Task: estimate the r2SCAN molecular dynamics result for the recoil ejection of H2O from the surface of hydroxylated monoclinic HfO2(-111) (2.3 terminal and 2.3 bridging OH per nm²) with 0.8 HCl per nm² added (H2O launched as a whole along the outward normal, its O having 1 bond to surface Hf and lying 0.59 Å below the outermost atom, 1.31 nm² surface cell, T = 0 K) (remark: not checked against measurements).
Answer: estimated kinetic energy of outward center-of-mass motion of escaped H2O for a recoil of 2.849 eV 1.19 eV